ZrSiC2 in P3m1, No. 156, ordered, space group P3m1, 12% unlike pairs | DFT (PBEsol) | energy relative to the P63mc order: -93.39 meV/atom